Simulation summary

- amorphous phase of InGaZnO4 (270 K/ps quench), O atom (of those within 4 Å) whose 1s level changes most at an O vacancy (charge +2): r2SCAN with half a core hole (remark: such values missed their lab check; a learned potential made the glass; some sites aren't minima in HSE06; some sites include a lasting rearrangement of the glass) O K-edge onset (σ = 0.25 Mb, 1 eV broadening, calibrated to expt. ZnO peak, avg. of 16 sites) 531.82 eV, O K-edge onset (σ = 0.25 Mb, 1 eV broadening, calibrated to expt. ZnO peak, min. of 16 sites) 530.31 eV, upper end of the range of oxygen K-edge onsets across 16 sites (defined at 0.25 Mb, 1 eV spectral broadening, energy axis calibrated with the measured ZnO peak) 532.87 eV, spread (1 s.d.) of the X-ray absorption onset at the oxygen K edge among 16 sites 0.77 eV, mean O K-edge leading-edge position at 0.25 Mb for the 3 sites with 1 In and 2 Ga in the first coordination shell (1 eV broadening, calibrated to the experimental ZnO peak position) 532.40 eV, site-averaged O K-edge XANES onset energy (4 sites with 1 In, 1 Ga, and 2 Zn nearest neighbors, 0.25 Mb cross-section criterion, 1 eV broadening, energy scale aligned with the measured ZnO peak) 531.95 eV